DFT results

With r²SCAN, we obtain for an O atom (bonded to 1 In, 2 Ga and 1 Zn; 2.84 Å from the defect) at an O vacancy (charge +2; the missing O was bonded to 3 In; nearest metals In at 2.3 Å, In at 2.6 Å, In at 2.7 Å, Ga at 2.8 Å and Ga at 3.1 Å) in amorphous InGaZnO4 cooled from the melt at 3 K/ps (remark: not checked against measurements; a learned potential made the glass; without the cell's charged background, about 0.2 eV higher per unit of positive charge; with the core hole its sign may differ) an initial-state contribution to the O 1s binding energy shift from the average over O atoms in the defect-free film of 0.51 eV and a ΔEB(O 1s, initial state) with respect to the same site in the defect-free cell of 0.54 eV.